Computed values

Crystal  Symmetry  Method  Energy relative to the P6422 structure [meV/atom]
low-cristobalite AlPO4  C2221  SevenNet-0 (machine-learned potential)  -11.75
VSn2  Fddd, orthorhombic  SevenNet-l3i5 (machine-learned potential)  -286.6